We ran HSE on Au2PdSn4 [No. 166] (remark: without LO-TO splitting) and found that its ω_max(Γ) is 174 cm⁻¹. When In2Al5As4Bi3 [R3m] (+1.6% uniaxial strain along [1-100]) is calculated with GGA-PBEsol, the energy relative to the unstrained structure is 1.582 meV per atom and the σ_uniaxial (tensile > 0) is 1.123 GPa. When InNaO8W2 [No. 164] is calculated with HSE, the computed min. direct gap is 6.279 eV. We ran evGW@r2SCAN on BaBi2S6 [No. 162] and found that its computed band gap E_g is 1.29 eV.